Calculated properties

We ran HSE06 hybrid DFT on Al incorporated on the Ga sublattice next to Mn incorporated on the Ga sublattice in wurtzite gallium mononitride (P6_3mc, no. 186) (charge 0, spin 2, about Cs symmetry, nucleus: Mn with 4 N at 1.95 to 2.02 Å, part of the defect and with the most spin) (remark: not checked against measurements) and found that its CQ(⁵⁵Mn) is -49.9 MHz and its asymmetry of the EFG tensor is 0.84.
When Mn incorporated on the Hf sublattice in zircon-type hafnium(IV) silicate (charge -1, spin 2, about C2v symmetry, nucleus: Mn with 6 O at 1.97 to 2.22 Å, part of the defect and with the most spin) is calculated with DD-PBE0 on HSE06 geometries (remark: not checked against measurements), the CQ(⁵⁵Mn) is 58.5 MHz.
When a Mn interstitial defect in zincblende Si0.5Ge0.5 (F-43m, no. 216) (an ordered alloy, charge 0, spin 3/2, about C3v symmetry, nucleus: Mn with 4 Si at 2.43 to 2.53 Å and 6 Ge at 2.77 to 2.86 Å, part of the defect and with the most spin) is calculated with r2SCAN on HSE06 geometries (remark: not checked against measurements; the ground state is unsure), the CQ(⁵⁵Mn) is 24.0 MHz.